DFT results

compound  space group  theory  result
triclinic AlHg$_{2}$TlCl$_{4}$  P1  r2SCAN+rVV10  electrons per atom (filled shells, Tl 6s) 2.0; band centre from the valence band top (filled shells, Tl 6s) -5.07 eV; electrons per atom (filled shells, Tl 6p) 0.9; electrons per atom (filled shells, Hg 5d) 10; band centre from the valence band top (filled shells, Hg 5d) -5.67 eV; electrons per atom (filled shells, Al 3p) 1.5
rhombohedral Al$_{4}$IrYGe$_{2}$  R$\bar{3}$m  r²SCAN  electrons per atom (filled shells, Ge 4s) 1.3; band centre from the Fermi level (filled shells, Ge 4s) -8.81 eV; electrons per atom (filled shells, Ge 4p) 3.2; band centre from the Fermi level (filled shells, Ge 4p) -2.78 eV
triclinic RbCoSe$_{2}$O$_{8}$  P$\bar{1}$  r2SCAN+U  electrons per atom (filled shells, O 2p) 4.9; band centre from the valence band top (filled shells, O 2p) -2.21 eV
HoErO2Se  P21/m  r²SCAN  electrons per atom (filled shells, Se 4p) 4.8; band centre from the valence band top (filled shells, Se 4p) -1.43 eV
Ti2NbAs2  P4/mbm  r²SCAN  electrons per atom (filled shells, Ti 3d) 3.0; band centre from the Fermi level (filled shells, Ti 3d) -2.23 eV; electrons per atom (filled shells, Nb 4d) 4.5; band centre from the Fermi level (filled shells, Nb 4d) -2.29 eV; electrons per atom (filled shells, As 4s) 1.5; band centre from the Fermi level (filled shells, As 4s) -12.35 eV
monoclinic Pt$_{2}$CoK$_{2}$O$_{6}$  C2/m  r2SCAN+U  electrons per atom (filled shells, K 3p) 5.9; band centre from the valence band top (filled shells, K 3p) -13.13 eV; electrons per atom (filled shells, Co 3d) 7.2; band centre from the valence band top (filled shells, Co 3d) -2.37 eV; electrons per atom (filled shells, Pt 5d) 7.7; band centre from the valence band top (filled shells, Pt 5d) -3.54 eV
monoclinic C$_{15}$H$_{14}$BrN  Cc  r2SCAN+rVV10  electrons per atom (filled shells, C 2p) 2.8; band centre from the valence band top (filled shells, C 2p) -4.85 eV; electrons per atom (filled shells, H 1s) 0.7; band centre from the valence band top (filled shells, H 1s) -5.46 eV; electrons per atom (filled shells, N 2p) 3.5; band centre from the valence band top (filled shells, N 2p) -3.60 eV
hexagonal Al$_{3}$AgMg$_{2}$  P6$_{3}$/mmc  r²SCAN  electrons per atom (filled shells, Ag 4d) 9.7; band centre from the Fermi level (filled shells, Ag 4d) -6.30 eV; electrons per atom (filled shells, Al 3p) 2.8; band centre from the Fermi level (filled shells, Al 3p) -3.83 eV
Sc5Rh4Au  P4/mmm  r²SCAN  electrons per atom (filled shells, Sc 3d) 1.8; band centre from the Fermi level (filled shells, Sc 3d) -2.56 eV; electrons per atom (filled shells, Rh 4d) 8.4; band centre from the Fermi level (filled shells, Rh 4d) -2.85 eV; electrons per atom (filled shells, Au 5d) 9.6; band centre from the Fermi level (filled shells, Au 5d) -5.34 eV
tetragonal Sn$_{3}$Ni$_{12}$Ti  P4/mmm  r²SCAN  electrons per atom (filled shells, Sn 5p) 3.0; band centre from the Fermi level (filled shells, Sn 5p) -4.58 eV
monoclinic WAc$_{2}$LiO$_{6}$  P2$_{1}$/c  r2SCAN+U  electrons per atom (filled shells, O 2p) 4.8; band centre from the valence band top (filled shells, O 2p) -4.10 eV
Cs2PdCl2F2  Cmmm  r2SCAN+rVV10  electrons per atom (filled shells, Cs 5p) 6.0; band centre from the valence band top (filled shells, Cs 5p) -6.72 eV; electrons per atom (filled shells, Pd 4d) 8.6; band centre from the valence band top (filled shells, Pd 4d) -1.40 eV; electrons per atom (filled shells, Cl 3p) 5.5; band centre from the valence band top (filled shells, Cl 3p) -2.06 eV